Simulation summary

clean ruthenium (0001) surface, reaction Ru(tmm)(CO)3 → Ru(tmm)(CO)2* + CO* (Ru(tmm)(CO)3 = tricarbonyl(trimethylenemethane)ruthenium) at a full inhibitor layer of butyl(dimethylamino)dimethylsilane (bound by SiMe2(nBu)(NMe2) → SiC8H20N* + ½ H2; 1.9 per nm²), cell footprint 1.57 nm²
functional: r2SCAN+rVV10
remark: the inhibitors move aside, over an unknown barrier
Bader charge of the reacting C atom at the transition state: 0.69 e

clean copper (111) surface, reaction Ta(NtBu)(NMe2)3 → C10H26N4Ta* + H* (by C-H scission; Ta(NtBu)(NMe2)3 = (tert-butylimido)tris(dimethylamido)tantalum) at a full inhibitor layer of butanethiol (bound by BuSH → C4H9S* + ½ H2; 6.1 per nm²), less one molecule per cell,, cell footprint 1.48 nm²
functional: r2SCAN+rVV10
remark: a surface atom is drawn up, over an unknown barrier; an unconfirmed saddle; its electronic state is in doubt
Bader charge of the reacting C atom at the transition state: 0.53 e
Bader charge of the reacting H atom at the transition state: -0.34 e

clean platinum (111) surface, reaction Ru(EtCp)(dmpd) → C14H19Ru* + H* (by C-H scission; Ru(EtCp)(dmpd) = (2,4-dimethylpentadienyl)(ethylcyclopentadienyl)ruthenium), cell footprint 1.07 nm²
functional: r2SCAN+rVV10
remark: crowded by its periodic images; its electronic state is in doubt
Bader charge of the reacting C atom at the transition state: -0.17 e
Bader charge of the reacting H atom at the transition state: 0.04 e

bare (100) face of TiN, reaction C2H5* + H2 → C2H6 + H* at a full inhibitor layer of iodoethane (bound by EtI → C2H5* + I*; 1.7 per nm²), cell footprint 1.78 nm²
functional: r2SCAN+rVV10
Bader charge of the reacting C atom at the transition state: -0.37 e